{"formula": "NbSSe5Sn2", "sg": "Cm", "xc": "r2SCAN+D3(BJ)", "mass per unit volume [g cm⁻³]": 5.562, "mean nearest-neighbour distance [Å]": 2.608, "cell parameter a [Å]": 13.87, "cell length b [Å]": 3.695, "c-axis lattice parameter [Å]": 9.076, "β (conventional cell) [deg]": 103.6}
{"formula": "Fe7Mn", "sg": "Fm-3m", "xc": "DFT-r2SCAN", "mass per unit volume [g cm⁻³]": 7.425, "mean nearest-neighbour distance [Å]": 2.602, "cell parameter a [Å]": 7.361, "average Mn-site bond length (12 nearest neighbors) [Å]": 2.602}
{"formula": "Mo3TaTi2", "sg": "I4/mmm", "xc": "DFT-r2SCAN", "mass per unit volume [g cm⁻³]": 9.744, "mean nearest-neighbour distance [Å]": 2.749, "cell parameter a [Å]": 4.496, "c-axis lattice parameter [Å]": 19.03, "average Ti-site bond length (8 nearest neighbors) [Å]": 2.750}
{"formula": "Co3Mn3Ni2Pt2", "sg": "P4mm", "xc": "DFT-PBEsol", "mass per unit volume [g cm⁻³]": 11.98, "mean nearest-neighbour distance [Å]": 2.457, "cell parameter a [Å]": 2.799, "c-axis lattice parameter [Å]": 15.03, "average Mn-site bond length (8 nearest neighbors) [Å]": 2.415}
{"formula": "Ag4MoTe4", "sg": "I-42m", "xc": "DFT-r2SCAN", "mass per unit volume [g cm⁻³]": 6.428, "mean nearest-neighbour distance [Å]": 2.726, "cell parameter a [Å]": 6.492, "c-axis lattice parameter [Å]": 12.72, "average Mo-site bond length (4 nearest neighbors) [Å]": 2.694}
{"formula": "H2HfTe2", "sg": "C2/m", "xc": "r2SCAN+D3(BJ)", "mass per unit volume [g cm⁻³]": 5.793, "mean nearest-neighbour distance [Å]": 2.026, "cell parameter a [Å]": 6.876, "cell length b [Å]": 3.972, "β (conventional cell) [deg]": 90.53, "average Te-site bond length (3 nearest neighbors) [Å]": 2.880}
{"formula": "Na3O4W", "sg": "I-42m", "xc": "DFT-PBEsol", "mass per unit volume [g cm⁻³]": 4.252, "mean nearest-neighbour distance [Å]": 2.026, "cell parameter a [Å]": 5.497, "c-axis lattice parameter [Å]": 8.187, "average W-site bond length (4 nearest neighbors) [Å]": 1.836}
{"formula": "Cd5MgSe6", "sg": "P-62m", "xc": "DFT-HSE06", "mass per unit volume [g cm⁻³]": 5.387, "mean nearest-neighbour distance [Å]": 2.632, "cell parameter a [Å]": 7.938, "c-axis lattice parameter [Å]": 5.988, "average Cd-site bond length (5 nearest neighbors) [Å]": 2.792}
{"formula": "Cu4IrW", "sg": "F-43m", "xc": "DFT-r2SCAN", "mass per unit volume [g cm⁻³]": 14.23, "mean nearest-neighbour distance [Å]": 2.486, "cell parameter a [Å]": 6.650, "average W-site bond length (16 nearest neighbors) [Å]": 2.788}
{"formula": "Co3Cu2Nb4Ni3", "sg": "Pm", "xc": "DFT-r2SCAN", "mass per unit volume [g cm⁻³]": 9.238, "mean nearest-neighbour distance [Å]": 2.477, "cell parameter a [Å]": 4.779, "cell length b [Å]": 7.675, "c-axis lattice parameter [Å]": 4.803, "β (conventional cell) [deg]": 119.7}
{"formula": "BrI6Rb", "sg": "R-3m", "xc": "DFT-PBEsol", "mass per unit volume [g cm⁻³]": 4.190, "mean nearest-neighbour distance [Å]": 2.922, "cell parameter a [Å]": 11.75, "c-axis lattice parameter [Å]": 9.218, "average Rb-site bond length (6 nearest neighbors) [Å]": 3.576}
{"formula": "CuFe2IO6", "sg": "R3", "xc": "DFT-r2SCAN", "remark": "not the ground state", "mass per unit volume [g cm⁻³]": 5.743, "mean nearest-neighbour distance [Å]": 1.979, "cell parameter a [Å]": 5.364, "c-axis lattice parameter [Å]": 13.86, "average Fe-site bond length (6 nearest neighbors) [Å]": 2.070}
{"formula": "C4H9Cl2F3O3PTeSb", "sg": "P2_1/c", "xc": "r2SCAN+D3(BJ)", "mass per unit volume [g cm⁻³]": 2.722, "mean nearest-neighbour distance [Å]": 1.449, "c-axis lattice parameter [Å]": 11.97, "β (conventional cell) [deg]": 117.1, "average Te-site bond length (3 nearest neighbors) [Å]": 2.023}
{"formula": "CuCoSnSe4", "sg": "Imma", "xc": "DFT-r2SCAN", "mass per unit volume [g cm⁻³]": 6.326, "mean nearest-neighbour distance [Å]": 2.460, "cell parameter a [Å]": 7.393, "cell length b [Å]": 7.509, "c-axis lattice parameter [Å]": 10.54, "average Co-site bond length (6 nearest neighbors) [Å]": 2.455}
{"formula": "HgPbSe2", "sg": "C2/m", "xc": "DFT-r2SCAN", "mass per unit volume [g cm⁻³]": 8.868, "mean nearest-neighbour distance [Å]": 2.930, "cell parameter a [Å]": 13.95, "cell length b [Å]": 4.208, "c-axis lattice parameter [Å]": 7.295, "β (conventional cell) [deg]": 98.45}
{"formula": "CrPt3", "sg": "I4/mmm", "case": "spins alternating (110) planes", "xc": "DFT-PBEsol", "mass per unit volume [g cm⁻³]": 18.36, "mean nearest-neighbour distance [Å]": 2.714}